Calculated properties

AMSET without the carriers' screening of phonons (r2SCAN's bands fitted to HSE06's, with spin-orbit coupling) predicts that tetragonal thallium gallium telluride (TlGaTe2) [I4/mcm] has a relative contribution of polar optical phonons to hole scattering in the pure crystal at 600 K of 96 %, a best-to-worst-axis S²σ ratio at 600 K from AMSET, at the hole concentration that maximises the best-axis S²σ of 7.4, a peak thermoelectric power factor (PF) for holes along the most favorable axis calculated with AMSET at 600 K of 14.2 μW/(cm K²), a p-type conductivity at p = 10¹⁹ cm⁻³ and 600 K (AMSET) of 12 S/cm and a hole drift mobility μ computed using AMSET at a carrier density of 10¹⁹ cm⁻³ and 600 K of 7 cm²/(V s).

AMSET without the carriers' screening of phonons (r2SCAN's bands fitted to HSE06's, with spin-orbit coupling) gives orthorhombic MgCd2S3 [Imm2] a relative contribution of polar optical phonons to hole scattering in the pure crystal at 600 K of 92 %, a best-to-worst-axis S²σ ratio at 600 K from AMSET, at the hole concentration that maximises the best-axis S²σ of 1.3, a peak thermoelectric power factor (PF) for holes along the most favorable axis calculated with AMSET at 600 K of 13.8 μW/(cm K²), a p-type conductivity at p = 10¹⁹ cm⁻³ and 600 K (AMSET) of 7 S/cm and a hole drift mobility μ computed using AMSET at a carrier density of 10¹⁹ cm⁻³ and 600 K of 4 cm²/(V s).

AMSET without the carriers' screening of phonons (r2SCAN's bands fitted to HSE06's, with spin-orbit coupling) predicts that tetragonal Li2SrGeTe4 [I-42m] has a relative contribution of polar optical phonons to hole scattering in the pure crystal at 600 K of 99 %, a best-to-worst-axis S²σ ratio at 600 K from AMSET, at the hole concentration that maximises the best-axis S²σ of 2.2, a peak thermoelectric power factor (PF) for holes along the most favorable axis calculated with AMSET at 600 K of 4.8 μW/(cm K²), a p-type conductivity at p = 10¹⁹ cm⁻³ and 600 K (AMSET) of 23 S/cm and a hole drift mobility μ computed using AMSET at a carrier density of 10¹⁹ cm⁻³ and 600 K of 14 cm²/(V s).

AMSET without the carriers' screening of phonons (r2SCAN's bands fitted to HSE06's, with spin-orbit coupling) gives trigonal Cu2InAlO4 [P-3m1] a relative contribution of polar optical phonons to hole scattering in the pure crystal at 600 K of 90 %, a best-to-worst-axis S²σ ratio at 600 K from AMSET, at the hole concentration that maximises the best-axis S²σ of 8.8, a peak thermoelectric power factor (PF) for holes along the most favorable axis calculated with AMSET at 600 K of 21.6 μW/(cm K²), a p-type conductivity at p = 10¹⁹ cm⁻³ and 600 K (AMSET) of 3 S/cm and a hole drift mobility μ computed using AMSET at a carrier density of 10¹⁹ cm⁻³ and 600 K of 2 cm²/(V s).

AMSET without the carriers' screening of phonons (r2SCAN's bands fitted to HSE06's, with spin-orbit coupling) gives tetragonal TlLaTe4 [P4/nbm] a relative contribution of polar optical phonons to hole scattering in the pure crystal at 600 K of 96 %, a best-to-worst-axis S²σ ratio at 600 K from AMSET, at the hole concentration that maximises the best-axis S²σ of 132.8, a peak thermoelectric power factor (PF) for holes along the most favorable axis calculated with AMSET at 600 K of 13.0 μW/(cm K²), a p-type conductivity at p = 10¹⁹ cm⁻³ and 600 K (AMSET) of 35 S/cm and a hole drift mobility μ computed using AMSET at a carrier density of 10¹⁹ cm⁻³ and 600 K of 22 cm²/(V s).

AMSET without the carriers' screening of phonons (r2SCAN's bands fitted to HSE06's, with spin-orbit coupling) predicts that orthorhombic HgCd3S4 [Pmn2_1] has a relative contribution of polar optical phonons to hole scattering in the pure crystal at 600 K of 95 %, a best-to-worst-axis S²σ ratio at 600 K from AMSET, at the hole concentration that maximises the best-axis S²σ of 1.2, a peak thermoelectric power factor (PF) for holes along the most favorable axis calculated with AMSET at 600 K of 10.5 μW/(cm K²), a p-type conductivity at p = 10¹⁹ cm⁻³ and 600 K (AMSET) of 7 S/cm and a hole drift mobility μ computed using AMSET at a carrier density of 10¹⁹ cm⁻³ and 600 K of 5 cm²/(V s).

AMSET without the carriers' screening of phonons (r2SCAN's bands fitted to HSE06's, with spin-orbit coupling) predicts that orthorhombic Ga4Se3 [Pnnm] has a relative contribution of polar optical phonons to hole scattering in the pure crystal at 600 K of 92 %, a best-to-worst-axis S²σ ratio at 600 K from AMSET, at the hole concentration that maximises the best-axis S²σ of 12.6, a peak thermoelectric power factor (PF) for holes along the most favorable axis calculated with AMSET at 600 K of 7.3 μW/(cm K²), a p-type conductivity at p = 10¹⁹ cm⁻³ and 600 K (AMSET) of 32 S/cm and a hole drift mobility μ computed using AMSET at a carrier density of 10¹⁹ cm⁻³ and 600 K of 20 cm²/(V s).

AMSET without the carriers' screening of phonons (r2SCAN's bands fitted to HSE06's, with spin-orbit coupling) gives monoclinic Cu2CdGeTe2S2 [C2] (temperature: 600, bands: hse06, carriers: holes, doping: 19) a relative contribution of polar optical phonons to hole scattering in the pure crystal at 600 K of 90 %, a polar optical phonon scattering rate of holes in the pure crystal at 600 K of 50.1 per ps and an AMSET-predicted Seebeck coefficient α at nh = 10¹⁹ cm⁻³ and T = 600 K of 352 μV K⁻¹.

AMSET without the carriers' screening of phonons (r2SCAN's bands fitted to HSE06's, with spin-orbit coupling) predicts that PbGe3Se4 [Pm] has a relative contribution of polar optical phonons to hole scattering in the pure crystal at 600 K of 87 %, a best-to-worst-axis S²σ ratio at 600 K from AMSET, at the hole concentration that maximises the best-axis S²σ of 4.1, a peak thermoelectric power factor (PF) for holes along the most favorable axis calculated with AMSET at 600 K of 12.2 μW/(cm K²), a p-type conductivity at p = 10¹⁹ cm⁻³ and 600 K (AMSET) of 15 S/cm and a hole drift mobility μ computed using AMSET at a carrier density of 10¹⁹ cm⁻³ and 600 K of 9 cm²/(V s).

AMSET without the carriers' screening of phonons (r2SCAN's bands fitted to HSE06's, with spin-orbit coupling) gives rhombohedral scandium oxide (Sc2O3) [R-3c] a relative contribution of polar optical phonons to hole scattering in the pure crystal at 600 K of 89 %, a best-to-worst-axis S²σ ratio at 600 K from AMSET, at the hole concentration that maximises the best-axis S²σ of 1.8, a peak thermoelectric power factor (PF) for holes along the most favorable axis calculated with AMSET at 600 K of 7.7 μW/(cm K²), a p-type conductivity at p = 10¹⁹ cm⁻³ and 600 K (AMSET) of 1 S/cm and a hole drift mobility μ computed using AMSET at a carrier density of 10¹⁹ cm⁻³ and 600 K of 1 cm²/(V s).

AMSET without the carriers' screening of phonons (r2SCAN's bands fitted to HSE06's, with spin-orbit coupling) predicts that TiGeO3 [R-3] has a relative contribution of polar optical phonons to hole scattering in the pure crystal at 600 K of 98 %, a best-to-worst-axis S²σ ratio at 600 K from AMSET, at the hole concentration that maximises the best-axis S²σ of 1.5, a peak thermoelectric power factor (PF) for holes along the most favorable axis calculated with AMSET at 600 K of 2.8 μW/(cm K²), a p-type conductivity at p = 10¹⁹ cm⁻³ and 600 K (AMSET) of 25 S/cm and a hole drift mobility μ computed using AMSET at a carrier density of 10¹⁹ cm⁻³ and 600 K of 16 cm²/(V s).

AMSET without the carriers' screening of phonons (r2SCAN's bands fitted to HSE06's, with spin-orbit coupling) predicts that LiGe3SbTe5 [R3m] (temperature: 600, bands: hse06, carriers: holes, doping: 19) has a relative contribution of polar optical phonons to hole scattering in the pure crystal at 600 K of 82 %, a polar optical phonon scattering rate of holes in the pure crystal at 600 K of 84.6 per ps, a p-type conductivity at p = 10¹⁹ cm⁻³ and 600 K (AMSET) of 66 S/cm and an AMSET-predicted Seebeck coefficient α at nh = 10¹⁹ cm⁻³ and T = 600 K of 323 μV K⁻¹.

AMSET without the carriers' screening of phonons (r2SCAN's bands fitted to HSE06's, with spin-orbit coupling) predicts that monoclinic BaSn3S4 [Pm] has a relative contribution of polar optical phonons to hole scattering in the pure crystal at 600 K of 96 %, a best-to-worst-axis S²σ ratio at 600 K from AMSET, at the hole concentration that maximises the best-axis S²σ of 11.1, a peak thermoelectric power factor (PF) for holes along the most favorable axis calculated with AMSET at 600 K of 8.2 μW/(cm K²), a p-type conductivity at p = 10¹⁹ cm⁻³ and 600 K (AMSET) of 29 S/cm and a hole drift mobility μ computed using AMSET at a carrier density of 10¹⁹ cm⁻³ and 600 K of 18 cm²/(V s).

AMSET without the carriers' screening of phonons (r2SCAN's bands fitted to HSE06's, with spin-orbit coupling) predicts that rhombohedral MgZnTeSe [R3m] has a relative contribution of polar optical phonons to hole scattering in the pure crystal at 600 K of 93 %, a best-to-worst-axis S²σ ratio at 600 K from AMSET, at the hole concentration that maximises the best-axis S²σ of 43.7, a peak thermoelectric power factor (PF) for holes along the most favorable axis calculated with AMSET at 600 K of 8.2 μW/(cm K²), a p-type conductivity at p = 10¹⁹ cm⁻³ and 600 K (AMSET) of 35 S/cm and a hole drift mobility μ computed using AMSET at a carrier density of 10¹⁹ cm⁻³ and 600 K of 22 cm²/(V s).

AMSET without the carriers' screening of phonons (r2SCAN's bands fitted to HSE06's, with spin-orbit coupling) predicts that Sn3S4 [C2/m] has a relative contribution of polar optical phonons to hole scattering in the pure crystal at 600 K of 97 %, a best-to-worst-axis S²σ ratio at 600 K from AMSET, at the hole concentration that maximises the best-axis S²σ of 9.0, a peak thermoelectric power factor (PF) for holes along the most favorable axis calculated with AMSET at 600 K of 18.1 μW/(cm K²), a p-type conductivity at p = 10¹⁹ cm⁻³ and 600 K (AMSET) of 35 S/cm and a hole drift mobility μ computed using AMSET at a carrier density of 10¹⁹ cm⁻³ and 600 K of 22 cm²/(V s).

AMSET without the carriers' screening of phonons (r2SCAN's bands fitted to HSE06's, with spin-orbit coupling) gives rhombohedral ZrSnO3 [R-3] a relative contribution of polar optical phonons to hole scattering in the pure crystal at 600 K of 98 %, a best-to-worst-axis S²σ ratio at 600 K from AMSET, at the hole concentration that maximises the best-axis S²σ of 1.6, a peak thermoelectric power factor (PF) for holes along the most favorable axis calculated with AMSET at 600 K of 2.3 μW/(cm K²), a p-type conductivity at p = 10¹⁹ cm⁻³ and 600 K (AMSET) of 18 S/cm and a hole drift mobility μ computed using AMSET at a carrier density of 10¹⁹ cm⁻³ and 600 K of 11 cm²/(V s).